Calculated properties

formula  space group  system  method  remark  result
WGa8  I4/mmm  -  DFT-PBEsol  -  ΔE<sub>f</sub> 0.1 eV per atom
tetragonal Cu<sub>2</sub>Ga<sub>4</sub>VZr  P4mm, #99  ε_[100] = -3%, uniaxial  HSE12s  -  density of states within about 0.2 eV of the Fermi energy 0.433 states/eV per atom
orthorhombic AgCo<sub>4</sub>Cu  Amm2, #38  -  DFT-HSE06  -  computed band-gap energy 0.0 eV
tetragonal BiPbPd<sub>6</sub>  P4/mmm, #123  -  rMS-RPBEl  -  ΔE<sub>f</sub> -0.3 eV per atom
cubic Co<sub>2</sub>Pt  Fd-3m, #227  -  DFT-PBEsol  -  cell volume per atom 12 Å3/atom
orthorhombic Ni<sub>3</sub>PdPt  Imm2, #44  -  EAM (force field)  without LO-TO splitting  top zone-centre optical mode 273 cm^-1
tetragonal Br<sub>2</sub>Cl<sub>4</sub>CsMnNa  I-4m2, #119  -  PBEsol+U  -  magnetization M 0.3 μB/atom
monoclinic C<sub>4</sub>H<sub>3</sub>N<sub>3</sub>  Pc, #7  ε_[001] = +4.5%, uniaxial  HSE06+D3  -  CBM effective mass 2.72 m0